Computed values

A C atom (in C9H17N2Zr; bonded to H, 2 C and Zr; one of 5 alike) of the adsorbed product of the step O-H* + ZrCp(NMe2)3 → O-Zr(C5H5)(NMe2)2* + HNMe2 on amorphous HfO2 with a surface OH density of 6.7 nm⁻² (surface coverage 0.84 nm⁻²) was studied in HSE06 ΔSCF on r²SCAN+rVV10 geometries (remark: its lab check passed, but had no case like this; one small patch, and a learned potential made the glass; the product may have lower forms), where its C 1s core-level binding energy (CLBE, from the surface's pre-adsorption vacuum level, aligned to one measured peak) equals 289.04 eV. Within r2SCAN meta-GGA, H trapped at a vacancy of Ta in Ta4N5 in I4/m (H next to 1 N) is found to have a shortest H-N interatomic distance of 1.04 Å, a shortest distance from H to the ideal lattice position of a remaining N atom of 1.01 Å and a H displacement from the center of the nearest Ta vacancy of 1.5 Å. The complex formed by Mg substituting for Si and vanadium substituting for Si in 4H-CSi (most stable geometry for each charge state) was studied in HSE06 hybrid DFT (remark: not checked against measurements), where its relaxation volume in charge state 0 equals 9.3 Å3, its formation energy sensitivity to equibiaxial tensile strain in the (001) plane for the defect with charge 0, ∂E_form/∂ε equals -251 meV/%, its strain derivative of the defect formation energy for uniaxial stress along [100] (tensile strain positive), charge state 0, minimum over defect orientations equals -153 meV/% and its dE_f/dε for uniaxial stress ∥ [100] (ε > 0 in tension, q = 0, max. over orientations) equals -72 meV/%. diffusion of the N self-interstitial along the (0001) twin boundary in WC-type TaN was studied in r2SCAN meta-GGA (remark: not checked against measurements), where its energy change on moving the defect from bulk TaN to the boundary (negative if energetically favourable) equals 0.14 eV. Within r²SCAN on HSE06 geometries, Ni on Ti's site in tetragonal SrTiO3 in I4/mcm (charge -1, spin 1/2, about C1 symmetry, nucleus: O with 1 Ni at 1.90 Å, 1 Ti at 1.99 Å and 4 Sr at 2.65 to 2.77 Å, 1.9 Å from the atom with the most spin) (remark: some of the distortion may be the host's own) is found to have a ¹⁷O NQCC of -6.17 MHz and a Voronoi atomic spin population ρ of -0.028 electrons. W₁ on bare wurtzite ZnO(10-10) was studied in r²SCAN+rVV10 (remark: this method missed its lab check on metal adatoms; a lower site may have been missed; the adatom is metastable, as it's lower once it enters or rearranges the surface; may depend on the cell and k-mesh), where its adsorption energy relative to the free atom (negative = bound) equals -3.218 eV. Within LAK on r²SCAN geometries, an O atom (bonded to 2 In, 1 Ga and 1 Zn; 2.99 Å from the defect) at an O vacancy with two H 2.2 and 4.7 Å away (charge +2; as one H on metal and a hydroxyl; the missing O was bonded to 2 In, 1 Ga and 1 Zn; the metals nearest to the vacant site are Zn at 2.0 Å, Ga at 2.1 Å, In at 2.5 Å, In at 2.9 Å and Ga at 3.2 Å) in amorphous In-Ga-Zn-O (In:Ga:Zn = 1:2:1) (remark: such values missed their lab check; a learned potential made the glass) is found to have a ¹⁷O quadrupolar coupling constant C_Q of 2.05 MHz. Within r²SCAN with semicore states, an O atom (bonded to 1 Ga and 3 Zn at 1.92 to 2.03 Å) in amorphous In-Ga-Zn oxide (In:Ga:Zn = 1:3:6) (defect-free, quenched sample 8) (remark: such values missed their lab check; a learned potential made the glass) is found to have a ¹⁷O quadrupolar coupling constant C_Q of 1.97 MHz. Ga migration by the vacancy mechanism in ScAl in Pm-3m (starting from Ga on Sc's site and a vacancy of Sc, whose lowest pair has Ga moved to Al's site) was studied in r2SCAN meta-GGA (remark: this method missed its lab check; the whole cell distorts, so it may depend on the cell's size; an upper bound), where its extrinsic diffusion activation energy (fixed vacancy concentration) equals 0.92 eV. O-deficient, Sr-doped monoclinic HfO2 (P21/c), 6.25% of cation sites holding Sr and 3.12% of O sites empty for charge neutrality (lattice-matched to the polar phase's (111) plane under +2% biaxial strain, own minimum-energy orientation, cation disorder from a single Hf30Sr2O62 SQS) was studied in HSE06 on r²SCAN+rVV10 geometries (remark: not checked against measurements; the polar phase is strongly distorted), where its energy difference from the polar Pca2_1 film, E − E_film(Pca2_1) equals 24.2 meV per formula unit. Within r²SCAN with HSE06 band edges, Sc substituting for Al (ScAl) in ordered Ga0.75Al0.25P in P-43m (ordered compound, μi set to the pure elements) (remark: not checked against measurements) is found to have a formation energy with the Fermi level at midgap of -0.08 eV and an equilibrium charge state for a mid-gap Fermi level of 0.00 e. Within ωB97M-V/SMD//B3LYP-D4, the aqueous cleavage of the Si-N bond of Si(NH2)(OH)2-N(SiH3)2 (a cluster model of silicon nitride) by HF with HCl (3 further explicit waters, etchant at 1 mol/L, its parts already together, associative path) (remark: this method missed its lab check) is found to have an electronic energy of the post-reactive complex measured from the reactants at infinite separation of -171.2 kJ mol⁻¹. A beryllium divacancy (VBe–VBe) in bromellite (BeO) (most stable geometry for each charge state) was studied in HSE06 hybrid DFT (remark: not checked against measurements), where its hydrostatic strain-induced shift in formation energy for charge state q = 0 at ΔV/V = -1.5% equals 97 meV, its hydrostatic strain-induced shift in formation energy for charge state q = 0 at ΔV/V = +1.5% equals -116 meV, its formation energy at -2% (001) biaxial strain relative to the unstrained crystal, q = 0 equals 102 meV, its formation energy at +2% (001) biaxial strain relative to the unstrained crystal, q = 0 equals -290 meV, its formation energy at -1% strain under [100] uniaxial stress relative to the unstrained crystal, charge state 0, energetically most favourable orientation equals -35 meV and its formation energy at +1% strain under [100] uniaxial stress relative to the unstrained crystal, charge state 0, energetically most favourable orientation equals -83 meV. Within RPBE on rescaled r²SCAN geometries, a freestanding 2.93 nm (100) film of HfN in Fm-3m (number of atomic layers N = 13) (remark: not checked against measurements) is found to have a formation energy per atom relative to the parent bulk crystal at 0 K of 0.063 eV atom⁻¹ and a surface excess energy based on nominal area at 0 K of 1.26 J/m^2. gaseous WFCl2 (name: dichlorofluorotungsten) was studied in binary-encounter-Bethe (BEB) theory on G0W0 levels//ωB97X-D3(BJ) (remark: not checked against measurements), where its total cross section for ionization by electron impact at 70 eV equals 13.0 Å², its total cross section for ionization by electron impact at 100 eV equals 12.7 Å², its total cross section for ionization by electron impact at 200 eV equals 10.1 Å², its total cross section for ionization by electron impact at 500 eV equals 6.02 Å² and its total cross section for ionization by electron impact at 1000 eV equals 3.66 Å². The reaction NH2* → NH* + H* (ligand's decomposition on a metal; following NH3 → NH2* + H) on clean W(110) (cell cross-section 1.13 nm² parallel to the surface) was studied in rev-vdW-DF2//r²SCAN+rVV10 (remark: not checked against measurements), where its activation barrier equals 0.59 eV and its reverse barrier equals 1.50 eV.